| formula | space group | theory | remark | result |
|---|---|---|---|---|
| Zr2Ge2SbTe | P4mm | r2SCAN+rVV10 | - | theoretical density 7.52 g cm⁻³; E_compound − E_competing phases 14 meV per atom; cohesive energy 5.02 eV atom⁻¹; density of states at the Fermi level 0.28 per eV per atom |
| TaB2(10-11) on a KBr(110) substrate | - | r2SCAN+rVV10 | - | d_min (film–substrate) 2.94 Å; interfacial dipole energy 1.38 eV |
| TlIn2GaSe4 | I222 | HSE06 with spin-orbit coupling where it matters, averaged at 300 K, over all directions | - | direction-averaged hole mass from HSE06 0.51 m_0 |
| SrHBr(001) on a BaSnO3(100) substrate | - | r2SCAN+rVV10 | - | interface separation energy 0.491 J m⁻²; d_min (film–substrate) 2.91 Å; interfacial dipole energy -0.956 eV |
| I-42d AgAlS2(101) on F-43m GaAs(110) | - | r2SCAN+rVV10 | - | interface separation energy 0.565 J m⁻²; d_min (film–substrate) 2.31 Å; interfacial dipole energy 0.402 eV |
| Ca0.5Pb0.5Zr0.5Hf0.5O3/KTaO3 on SrSnO3(001) | - | a dielectric-dependent hybrid+SOC | - | hole barrier from the first layer into the second layer 0.962 eV; theoretical energy gap of the first layer 4.48 eV; theoretical energy gap of the second layer 3.66 eV |
| Pd7Se4(010) on a rhombohedral GeTe(11-20) substrate | - | r2SCAN+rVV10 | this method failed a lab check: work of separation | interface separation energy 1.61 J m⁻² |
| MoSi2 contact to AlGaSb2(110) | - | DFT (r2SCAN) | - | interface energy E_int 1.60 J m⁻² |